o-hafnium oxide (space group Pca2_1, no. 29), Ta_Hf center, charge -2, spin 1/2, about C1 symmetry, nucleus: Hf with 7 O at 2.04 to 2.24 Å, 3.38 Å from the atom with the most spin by DD-PBE0 on HSE06 geometries (remark: hardly checked against measurements for such a metal; this charge is never the stable one; the electron may be partly the host's own; the isotropic part lacks core polarization) -> isotropic ¹⁷⁷Hf hyperfine coupling a 27.4 MHz, axial ¹⁷⁷Hf hyperfine coupling b (A∥ = a + 2b) -0.68 MHz
ordered Hf0.5Zr0.5O2 (space group Pc, no. 7), (Al_Hf + Y_Hf) complex, polar orthorhombic phase, Hf and Zr in alternate (001) planes, charge -1, spin 1/2, about C1 symmetry, nucleus: Hf with 7 O at 2.06 to 2.22 Å, 3.63 Å from the atom with the most spin by DD-PBE0 on HSE06 geometries (remark: this charge is never the stable one; the isotropic part lacks core polarization) -> isotropic ¹⁷⁷Hf hyperfine coupling a -8.25 MHz, axial ¹⁷⁷Hf hyperfine coupling b (A∥ = a + 2b) 0.29 MHz